First-principles data

Compound	System	Functional	Remark	Calculated band gap (at the transition state) [eV]
polar orthorhombic (Pca21) Hf0.5Zr0.5O2 with Bi on 18.8% of the cation sites and compensating vacancies on 4.69% of the O sites	stress-free, one quasi-random Hf13Zr13Bi6O61 cell, uniform polarization reversal with the polar and spacer layers swapping roles	HSE06 on r2SCAN+rVV10 geometries	includes an atom's hop to another site	3.7